Calculated properties

An O atom (bonded to 3 In; 3.23 Å from the defect) at an O vacancy holding one H (charge -1; as H on metal; the missing O was bonded to 2 In, 1 Ga and 1 Zn; nearest metals Zn at 2.1 Å, Ga at 2.2 Å, In at 2.6 Å, Ga at 3.2 Å and In at 3.2 Å) in low-density a-InGaZnO₄ (ρ = 4.75 g/cm³) was studied in DFT (r2SCAN) (remark: such values missed their lab check; a learned potential made the glass; it may ionize in a larger cell; metals trap two of the electrons, and in HSE06 such forms are almost never as stable as charge +1; includes a lasting rearrangement of the glass), where its ¹⁷O C_Q equals 5.04 MHz and its EFG asymmetry parameter η equals 0.53.

Within DFT (r2SCAN), bcc W(110) roughened by a two-layer-high mound of about one monolayer of its own atoms (114 Å² surface supercell) (remark: not checked against measurements) is found to have a share of surface-reflected electrons that conserve k∥ of 0.30 and a probability of electron reflection into another band of 0.42.